Computed values

| crystal | symmetry | theory | density of electronic states at ε_F [per eV per atom] |
|---|---|---|---|
| CaFeNiP₂ | No. 119 | r2SCAN meta-GGA | 0.36 |
| Sr₂RhCu₃Ga₄ | No. 115 | r2SCAN meta-GGA | 0.47 |
| MnFeN₂ | No. 160 | r2SCAN meta-GGA | 0.38 |
| RhIrSe₆ | No. 2 | r2SCAN meta-GGA | 0.015 |
| Ag₄GaAl₃ | No. 12 | r2SCAN meta-GGA | 0.30 |
| Lu5Ge3C | P63/mcm | r2SCAN meta-GGA | 0.62 |
| Pt₂AuZn₆ | No. 71 | r2SCAN meta-GGA | 0.28 |
| UPS | No. 129 | r2SCAN meta-GGA | 0.46 |